Task: estimate the DFT (PBEsol) result for La4Se3SO4 (space group Cm) (remark: doubtful).
Answer: direction-averaged hole mass mh (harmonic mean) 0.635 mₑ

Q: What does vdW-DF2 give for the (11-20) face of Co2PdNi (space group P-6m2) (film thickness 5.1 Å)?
A: The electron work function is 4.55 eV.

Task: estimate the PET-OMat-S (machine-learned potential) result for a neutral vacant S site (site 2 of 3) in NaAlP2S6 (space group Fdd2) (supercell size: 40 atoms, reference: pure elements).
Answer: energy of formation 1.28 eV

Q: What does OFR2 give for Hf3TiPt18In2 (space group I4mm)?
A: The calculated VBM–CBM gap is 0.00 eV.